Simulation summary

[DFT-PBE] MgZnO2 (P3m1): calculated widest DOS gap near the Fermi level E_F = 1.675 eV, calculated energy of the lowest unoccupied state relative to the highest occupied state = 1.675 eV; vs measured: Mg0.5Zn0.5O (alloy): band gap 4.5 eV (film)
[DFT-PBE] fluorite-type LuH2, (110) facet, 3.5 Å thick film: E_vac − E_F = 2.4 eV
[optB86b-vdW] Ag2O, (111)-oriented slab, approximately 8 Å thick, with Se on the outermost O sites: ionization energy = 5.4 eV
[PET-OMAD-S (machine-learned potential)] Hf4Al2CN (P-3m1), neutral B interstitial, 32-atom supercell, referenced to the pure elements: defect formation enthalpy ΔH_f = 0.1 eV